1. Ag2MgSiSe4 in I-4: DFT-r2SCAN ion-clamped dielectric constant 6.18
2. AlNb3O9 in C2/c, #15: DFT-r2SCAN ion-clamped dielectric constant 3.49, lowest Γ-point optical vibrational wavenumber 47 cm-1, highest Γ-point phonon frequency including LO–TO splitting 1000 cm-1
3. Si2N3H (silicon nitride imide) in Cmc21, #36: DFT-r2SCAN ion-clamped dielectric constant 3.62
4. CaCo2O4 in I41/a, #88: HSE06, on the structure from r²SCAN+U ion-clamped dielectric constant 5.56